* monoclinic Mg₃Zn₄S₇ (space group Cm), neutral Va_Mg defect (site 1 of 3), periodic cell with 42 atoms: DFT-r2SCAN total spin magnetic moment of the cell 2 Bohr magnetons, largest atomic spin magnetic moment 0.341 Bohr magnetons
* Cu2Ge3O8 (space group C2/m), (110) surface, 9.7 Å film: DFT-r2SCAN (remark: not the ground state; doubtful: two programs disagree under PBEsol) net magnetization 0.15 μ_B/atom